Q: What does r2SCAN+rVV10 give for a freestanding (110)-oriented cubic Fm-3m HfO2 thin film with a thickness of 8 cation layers (clean slab) (remark: not checked against measurements)?
A: The parent-crystal ΔE vs. bulk monoclinic (P21/c) is 203.1 meV per cation.